First-principles data

Compound  Space group  System  Theory  Result
IrCu7  P4/mmm  +0.75% uniaxial strain along [110]  GGA-PBEsol  calculated band gap 0.00 eV
ScIn2AlO6  R3  -  GGA-PBE  elastic constant C33 240.6 GPa; elastic constant C44 68.67 GPa; Poisson's ratio (Hill average) 0.312; longitudinal speed of sound in a polycrystal 6.877 km/s; transverse speed of sound in a polycrystal 3.592 km/s; elastic Debye temperature 527.2 K
MoReS4  -  sheet, -0.5% uniaxial strain in its plane, at right angles to a shortest lattice vector  GGA-PBE  density of states within about 0.2 eV of the Fermi level 0.558 states/eV per atom; energy relative to the unstrained cell 0.209 meV/atom; uniaxial stress, positive in tension -0.428 N/m
GaPN2O  Cm  -  GGA-PBEsol  lattice constant a 5.343 Å; lattice constant b 8.793 Å; lattice constant c 5.040 Å; density 4.061 g/cm³; mean distance to the nearest neighbour 1.654 Å; β of the conventional cell 91.29 °